Computed values

hexagonal Hf3C2As (space group P63/mmc) / r2SCAN+rVV10 / volume: 14.6 Å³ per atom
hexagonal MgPb3 (space group P-6m2) / r2SCAN / net magnetic moment: 0.00 μB per atom
rhombohedral La6MoO12 (space group R-3), temperature: 300 / Boltzmann equation in the hybrid HSE06 / mean lattice thermal conductivity at 300 K by the Boltzmann equation in HSE06: 2.39 W/(m K) / lattice thermal conductivity in its worst direction at 300 K by the Boltzmann equation in HSE06: 2.24 W/(m K) / ratio of the best direction's lattice thermal conductivity to the worst's at 300 K by the Boltzmann equation in HSE06: 1.20 / mean width of the phonons, as a share of their frequency, at 300 K by the Boltzmann equation in HSE06: 4.01 % / share of the lattice thermal conductivity that is tunnelling between modes at 300 K by the Boltzmann equation in HSE06: 19.65 %
orthorhombic YCo3Ni2 (space group Cmmm), (131) facet / r2SCAN / work function: 4.05 eV
tetragonal Mg4Te3Se (space group P-4m2) / r2SCAN+rVV10 / net magnetic moment: 0.00 μB per atom
chalcopyrite BeSiP2, carriers: electrons / PBEsol, with HSE06's band energies / electron mobility from full matrix elements, along the best axis: 560 cm²/(V s) / electron mobility in the basal plane, where the crystal is tetragonal, trigonal or hexagonal: 550 cm²/(V s) / electron mobility along c, where the crystal is tetragonal, trigonal or hexagonal: 560 cm²/(V s) / weighted electron mobility, the mobility times the density-of-states mass to the power 3/2: 470 cm²/(V s) / momentum relaxation time of electrons: 110 fs / size of the Seebeck coefficient with 10¹⁸ electrons per cm³, by that model: 440 μV/K
rhombohedral Rb2Cd17 (space group R-3m) / r2SCAN / formation energy: -0.05 eV per atom
triclinic BaTi6O13 (space group P-1) / HSE06 / calculated band gap: 4.38 eV
Sn4GeTe4Se (space group R3m), gap: own, wavelength: 589, thickness: 500 / r2SCAN with independent particles and r2SCANh's gap, where absorption reaches 1 per μm (remark: by direct transitions alone, 0.27 eV above the indirect gap) / photon energy at which absorption reaches 1 per μm: 0.81 eV
rhombohedral HoTaC2 (space group R-3m) / r2SCAN / ratio of the second-greatest to the greatest of the three principal plasma energies: 0.95 / share of sunlight that a flat surface absorbs: 49 % / transmittance of daylight through a film 10 nm thick: 29 % / plasmonic quality −ε1/ε2 at 633 nm: 0.00 / reflectance at 633 nm: 48 % / contrast of the reflectance between polarisations at 633 nm: 3 points
tetragonal Ti8N5 (space group P-4m2), (001) facet / r2SCAN / surface energy: 1.82 J/m²
orthorhombic HoCrO3 (space group Pnma), temperature: 300 / Boltzmann equation in the hybrid HSE06 / mean width of the phonons, as a share of their frequency, at 300 K by the Boltzmann equation in HSE06: 1.45 % / share of the lattice thermal conductivity that is tunnelling between modes at 300 K by the Boltzmann equation in HSE06: 3.78 %